DFT results

Compound; Space group; Case; Functional; Remark; Average electron effective mass [m_0]
As2S2Se; No. 14; 2D form, 1L; GLLB-SC; -; 0.69
Sr2PbF6; Immm; -; r²SCAN; -; 0.85
SrGeOSe2; No. 19; -; GGA-PBEsol; -; 0.30
B5P2AsSb2; No. 5; -; r²SCAN; doubtful; 0.29
ordered VCoSi0.75Ge0.25; No. 215; -; WC; -; 0.36
LaAuS2; No. 12; -; HSE03; -; 0.44
ordered HfS0.5Se1.5; No. 11; -; rVV10; doubtful; 0.51
YCuOSe; No. 129; -; r2SCAN+D3(BJ)-ATM; -; 0.28